- Ba4ZrTaRu2O12 (R-3m): DFT (r2SCAN) (remark: doubtful: the cell and its end members may not have kept one structure) mixing enthalpy with respect to R-3m Ba4ZrRu3O12 and R-3m Ba4ZrTa3O12 -46.03 meV per atom